Calculated properties

Task: estimate the r2SCAN meta-GGA result for a-SiO2/largely crystalline HfO2 with a dipole layer of mixed oxide, 50% Ba plus 50% V (remark: a learned potential made the glass).
Answer: threshold voltage shift -0.621 V, increase in stack thickness 3.325 Å and excess energy per cation over the crystalline oxide -1.246 eV

Task: estimate the r2SCAN+rVV10 with HSE06 band edges result for P-43m Cu3VSe4(110) on P21/c LaTaO4(100).
Answer: valence band offset ΔEv (positive if lower in LaTaO4) 2.48 eV and conduction band offset ΔEc (positive if lower in LaTaO4) -0.82 eV

Task: estimate the r2SCAN+rVV10 result for Al(001) on TaB(111) (CrB structure).
Answer: interface separation energy 3.52 J m⁻², metal–substrate work of adhesion Wa (not exceeding 2σ_metal) 2.39 J m⁻², Young–Dupré contact angle 0 deg and interface distance d_int 1.70 Å

Task: estimate the r2SCAN+rVV10 result for trigonal titanium diselenide (0001) on a fcc palladium (111) substrate.
Answer: work of separation per unit area 1.57 J m⁻², minimum interfacial distance 2.38 Å and contact potential difference 0.29 eV

Task: estimate the r2SCAN+rVV10 with HSE06 band edges result for monolayer Bi2Se3 on Ag(100) (remark: this method failed a lab check: a barrier's change between two contacts, against spectra).
Answer: p-type Schottky barrier height 1.841 eV

Q: What does r2SCAN with hybrid band edges give for amorphous Si0.8Be0.2O1.8 on GaAs (remark: a learned potential made the glass; this method failed its lab check)?
A: The conduction-band offset ΔEc (Si0.8Be0.2O1.8 minus GaAs) is 4.207 eV and the valence-band offset ΔEv (barrier for holes from GaAs into Si0.8Be0.2O1.8) is 3.854 eV.

Q: What does HSE06 + SOC give for ZnS0.6875Te0.3125/Ge on Ge(110)?
A: The valence band offset ΔEv (positive if lower in Ge) is -1.170 eV, the computed Eg(ZnS0.6875Te0.3125) is 1.955 eV and the computed Eg(Ge) is 0.716 eV.

Q: What does r2SCAN+rVV10 give for C2/m AlWO4(20-1) on P63/mmc WS2(0001)?
A: The work of separation per unit area is 0.32 J m⁻², the minimum interfacial distance is 2.89 Å and the interface dipole barrier is 0.67 eV.

Task: estimate the r2SCAN+rVV10 result for fcc thorium (100) on a tetragonal hafnium oxide (001) substrate (remark: this method failed a lab check: work of separation).
Answer: work of separation per unit area 2.51 J m⁻²

Q: What does r2SCAN+rVV10 give for P63/mcm Hf5Ge3(10-10) on I4mm Pb2ZrTiO6(100) [perovskite (110)] (remark: this method failed a lab check: work of separation)?
A: The work of separation per unit area is 3.47 J m⁻².

Q: What does r2SCAN+rVV10 with HSE06 band edges give for stannite silver zinc tin sulfide (103) with an orthorhombic scandium monosilicide (111) overlayer (remark: this method failed a lab check: a barrier's change between two metals on one substrate)?
A: The n-type Schottky barrier height is 0.85 eV and the p-type Schottky barrier height is 0.48 eV.

Q: What does r2SCAN+rVV10 with HSE06 band edges give for P63/mmc WB2(0001) on R-3 CaSnF6(01-12) (remark: this method failed a lab check: a barrier's change between two metals on one substrate)?
A: The n-type Schottky barrier height is 0.74 eV and the p-type Schottky barrier height is 7.23 eV.

Q: What does r2SCAN+rVV10 give for tetragonal zinc germanium phosphide (110) on a rhombohedral NaTmS2 (10-14) substrate?
A: The work of separation per unit area is 0.64 J m⁻², the minimum interfacial distance is 2.37 Å and the interface dipole barrier is 1.19 eV.

Task: estimate the r2SCAN+rVV10 result for orthorhombic CaAg (001) on a rhombohedral MgPSe3 (0001) substrate.
Answer: minimum interfacial distance 2.72 Å and interface dipole barrier -1.43 eV

Task: estimate the HSE06 + SOC result for an Al0.875Ga0.125N/aluminum nitride heterostructure, coherently strained to (10−10)-oriented AlN (remark: this method failed a lab check: barrier for holes).
Answer: valence band offset ΔEv (positive if lower in AlN) 0.104 eV

Task: estimate the r2SCAN+rVV10 with HSE06 band edges result for CuAu(101) on ZrSiO4(101) (zircon structure).
Answer: n-type Schottky barrier height 3.35 eV

Task: estimate the r2SCAN+rVV10 result for cubic yttrium phosphide (100) on a hexagonal boron nitride (0001) substrate.
Answer: minimum interfacial distance 3.72 Å and interface dipole barrier 0.34 eV

Q: What does HSE06 + SOC give for In0.6875Al0.3125P/In0.25Ga0.75As on GaAs(001)?
A: The conduction band offset ΔEc (positive if lower in In0.6875Al0.3125P) is -0.536 eV, the valence band offset ΔEv (positive if lower in In0.25Ga0.75As) is -0.651 eV, the computed Eg(In0.6875Al0.3125P) is 2.137 eV and the computed Eg(In0.25Ga0.75As) is 0.950 eV.

Q: What does r2SCAN+rVV10 give for cubic LaRh2 (100) on a hexagonal LaCu2 (10-11) substrate?
A: The work of separation per unit area is 2.94 J m⁻², the minimum interfacial distance is 2.48 Å and the contact potential difference is 0.69 eV.

Task: estimate the r2SCAN+rVV10 result for orthorhombic copper antimony disulfide (001) on a cubic germanium telluride (111) substrate.
Answer: work of separation per unit area 0.43 J m⁻², minimum interfacial distance 2.86 Å and interface dipole barrier -0.14 eV

Task: estimate the r2SCAN+rVV10 result for P63/mmc WSe2(0001) on Fm-3m Mg2Sn(111).
Answer: work of separation per unit area 0.40 J m⁻², minimum interfacial distance 2.93 Å and interface dipole barrier 0.63 eV

Q: What does r2SCAN+rVV10 with HSE06 band edges give for cubic MgRh2O4 (100) with a tetragonal Y2BiO2 (001) overlayer (remark: this method failed a lab check: a barrier's change between two metals on one substrate)?
A: The n-type Schottky barrier height is 1.80 eV and the p-type Schottky barrier height is 1.32 eV.

Task: estimate the r2SCAN meta-GGA result for TaV2 on GaP(110).
Answer: interfacial energy γ 0.04 J m⁻²

Task: estimate the r2SCAN+rVV10 result for a film of cobalt aluminide (110) on disilicon dinitride oxide (110) (remark: this method failed its lab check).
Answer: interface separation energy 1.87 J m⁻², metal–substrate work of adhesion Wa (not exceeding 2σ_metal) 1.87 J m⁻² and Young–Dupré contact angle 107 deg